tetragonal GaFe₈(101) surface in I4/mmm by r²SCAN → specific surface energy 2.26 J/m2
orthorhombic ReYB₄(010) surface in Pbam by r²SCAN → specific surface energy 2.62 J/m2
orthorhombic CuCs₂P in Cmcm by r2SCAN+rVV10 → volume 31.9 Å3/atom
tetragonal Sc₂KOTe₂(001) surface in P4/mmm by r²SCAN → specific surface energy 0.24 J/m2